Computed values

Task: estimate the r²SCAN result for TcAcO<sub>4</sub>F<sub>2</sub> (P1, #1).
Answer: mean electron mass 7.30 electron masses

Task: estimate the r²SCAN+rVV10 result for NpPm<sub>3</sub>K<sub>3</sub>S<sub>8</sub> (R-3m, #166).
Answer: mean electron mass 4.10 electron masses

Q: What does r²SCAN give for Sr<sub>2</sub>CuO<sub>3</sub> (distrontium cuprate) (Immm, #71)?
A: The mean electron mass is 1.80 electron masses.

Task: estimate the r²SCAN+U result for Ni<sub>2</sub>GaO<sub>5</sub>B ludwigite.
Answer: mean electron mass 5.50 electron masses

Task: estimate the r²SCAN result for Sc2CuSbO6 (#146).
Answer: mean electron mass 0.61 electron masses

Task: estimate the r²SCAN+rVV10 result for C<sub>8</sub>H<sub>6</sub>ClNO<sub>3</sub> (P4<sub>3</sub>, #78).
Answer: mean electron mass 3.00 electron masses

Task: estimate the r²SCAN result for finnemanite (Pb<sub>5</sub>As<sub>3</sub>O<sub>9</sub>Cl).
Answer: mean electron mass 0.63 electron masses

Task: estimate the r²SCAN result for Np<sub>2</sub>AgLiO<sub>2</sub>Te<sub>2</sub> (P-4m2, #115).
Answer: mean electron mass 2.90 electron masses

Q: What does r²SCAN+rVV10 give for IrKHCl<sub>6</sub> (P1, #1)?
A: The mean electron mass is 2.70 electron masses.

Q: What does r²SCAN+rVV10 give for Y(SH)2Cl (P21/m)?
A: The mean electron mass is 0.81 electron masses.

Task: estimate the r²SCAN result for Zn<sub>2</sub>O<sub>3</sub>H<sub>3</sub>Cl (Pnma, #62).
Answer: mean electron mass 0.37 electron masses

Task: estimate the r²SCAN+rVV10 result for C19H14F3OP (P-1).
Answer: mean electron mass 7.60 electron masses

Task: estimate the r²SCAN+rVV10 result for Tl2Ag2USe4 (C2/m).
Answer: mean electron mass 3.60 electron masses

Q: What does r²SCAN+rVV10 give for InNa<sub>5</sub>Br<sub>6</sub> (C2/m, #12)?
A: The mean electron mass is 0.73 electron masses.

Q: What does r²SCAN give for FeNaK<sub>2</sub>H<sub>6</sub> (C2/c, #15)?
A: The mean electron mass is 7.30 electron masses.

Q: What does r²SCAN+rVV10 give for CrF<sub>6</sub> (chromium hexafluoride) (R-3, #148)?
A: The mean electron mass is 7.00 electron masses.

Task: estimate the r²SCAN+U result for TaCrBiO6 (#35).
Answer: mean electron mass 0.92 electron masses

Task: estimate the r²SCAN+rVV10 result for CaAg<sub>2</sub>Cs<sub>2</sub>Cl<sub>6</sub> (C2/m, #12).
Answer: mean electron mass 0.49 electron masses

Q: What does r²SCAN+rVV10 give for YLaTl<sub>2</sub>Se<sub>4</sub> (P2/m, #10)?
A: The mean electron mass is 0.92 electron masses.

Q: What does r²SCAN+rVV10 give for Cs2TmNpSe4 (P2/m)?
A: The mean electron mass is 0.43 electron masses.

Task: estimate the r²SCAN+rVV10 result for SrLaCuSe3 (P21/m).
Answer: mean electron mass 0.56 electron masses

Q: What does HSE06 + spin-orbit coupling give for BiLaOSe<sub>2</sub> (P4/nmm, #129)?
A: The mean electron mass is 0.14 electron masses.

Task: estimate the r²SCAN+rVV10 result for Pb<sub>2</sub>NaSbBr<sub>8</sub> (P2/m, #10).
Answer: mean electron mass 1.10 electron masses

Task: estimate the r²SCAN result for ZrYNaS<sub>4</sub> (P2/m, #10).
Answer: mean electron mass 0.72 electron masses

Q: What does r²SCAN+rVV10 give for C<sub>10</sub>H<sub>14</sub>S<sub>2</sub> (C2/c, #15)?
A: The mean electron mass is 1.10 electron masses.

Task: estimate the r²SCAN result for Y<sub>2</sub>O<sub>2</sub>(CO<sub>3</sub>) (yttrium oxycarbonate) (C2/c, #15).
Answer: mean electron mass 1.20 electron masses

Task: estimate the r²SCAN result for LaMnN3 (C2/m).
Answer: mean electron mass 1.10 electron masses

Task: estimate the r²SCAN result for cubic CsMgPO<sub>4</sub>·6H<sub>2</sub>O.
Answer: mean electron mass 0.52 electron masses

Task: estimate the r²SCAN+U result for Sc<sub>2</sub>Co<sub>2</sub>Ca<sub>5</sub>O<sub>12</sub> (C2, #5).
Answer: mean electron mass 34.00 electron masses

Task: estimate the r²SCAN result for SrHgSe<sub>2</sub>O<sub>6</sub> (R-3, #148).
Answer: mean electron mass 1.80 electron masses

Task: estimate the r²SCAN result for TiPuKO<sub>5</sub> (C2/c, #15).
Answer: mean electron mass 32.00 electron masses

Q: What does r²SCAN give for NpNaK<sub>2</sub>F<sub>6</sub> (P2<sub>1</sub>/c, #14)?
A: The mean electron mass is 0.63 electron masses.